Computed values

[TASK] •N≡Ga3 dangling bond with an added F, near the interface of Si3N4 on polar-face GaN, 1.0 Å into the GaN from its (000-1) nitrogen-face interface with Si3N4 (interface 2) (remark: one site in one model; a lower structure may be missing; the passivant doesn't stay bonded at the defect; the defect moves or rebonds away from this site; its depth differs with its charge; the same calculation in HSE06 missed its lab check): transition level above valence band of GaN (-1/-2) = 1.41 eV
[HSE06] an O vacancy with added H near the interface of SiO2 on the polar faces of GaN, 1.2 Å into the amorphous SiO2 from interface 1, the Ga face, (0001), of GaN against SiO2 (remark: one site in one model; the passivant doesn't stay bonded at the defect; includes a wider rearrangement of the stack; this method missed its lab check): transition level above valence band of GaN (+3/+1) = 1.63 eV
[HISS] oxygen vacancy (V_O) in the vicinity of the Al2O3/GaN(0001) interface, 1.1 Å into amorphous Al2O3 from interface 2 (N face, (000-1), of GaN) (remark: one site in one model; one charge is only metastable; the glass itself may hold the carrier; the defect moves or rebonds away from this site; the same calculation in HSE06 missed its lab check): transition level above valence band of GaN (0/-1) = 4.26 eV, transition level above valence band of GaN (-1/-2) = 4.61 eV
[TASK] an N vacancy with added H near the interface of pseudomorphic Al0.25Ga0.75N on GaN(0001), 1.0 Å into the Al0.25Ga0.75N from interface 1, the Ga face, (0001), of GaN against Al0.25Ga0.75N (remark: one site in one model; one charge is only metastable; the passivant doesn't stay bonded at the defect; its depth differs with its charge; the same calculation in HSE06 missed its lab check): transition level above valence band of GaN (+4/+2) = -0.81 eV, transition level above valence band of GaN (+3/+2) = -1.83 eV
[HSE06] an O vacancy with added 2 H near the interface of HfO2 on GaN(0001), 0.8 Å into the amorphous HfO2 from interface 1, the Ga face, (0001), of GaN against HfO2 (remark: one site in one model; a metastable level; the passivant doesn't stay bonded at the defect; includes a wider rearrangement of the stack; this method missed its lab check): transition level above valence band of GaN (+4/+3) = 1.49 eV, transition level above valence band of GaN (+3/+2) = 0.72 eV, transition level above valence band of GaN (+1/0) = 0.58 eV
[HISS] interstitial O near the interface of Al2SiO5 on GaN(0001), 1.3 Å into the GaN from interface 2, the N face, (000-1), of GaN against Al2SiO5, bonded to 4 Ga at charge +2, bonded to 3 Ga at charge -2 (remark: one site in one model; a metastable level in HSE06; includes a wider rearrangement of the stack; the defect moves or rebonds away from this site; its depth differs with its charge; the same calculation in HSE06 missed its lab check): transition level above valence band of GaN (+2/+1) = 1.97 eV
[TASK] single nitrogen vacancy near the interface of fully strained Al0.5Ga0.5N on (0001)-oriented GaN, depth 1.6 Å in GaN, interface 1 = Ga-polar (0001) GaN meeting Al0.5Ga0.5N, 4 Ga nearest neighbours (remark: one site in one model; the same calculation in HSE06 missed its lab check): transition level above valence band of GaN (+1/0) = 2.69 eV, transition level above valence band of GaN (0/-1) = 2.73 eV